{"compound": "Li2MgZnSb2", "space_group": "P-4m2", "method": "DFT-r2SCAN", "formation energy [eV per atom]": -0.6}
{"compound": "CaMgTl2Cl6", "space_group": "R-3", "method": "MACE-MPA-0 (machine-learned potential)", "formation energy [eV per atom]": -1.8}
{"compound": "NbRe3", "space_group": "P4_2/mmc", "method": "r2SCAN+SOC", "formation energy [eV per atom]": 0.0}
{"compound": "BeCd3HgTe5", "space_group": "P1", "method": "PET-OMat-S (machine-learned potential)", "formation energy [eV per atom]": -0.4}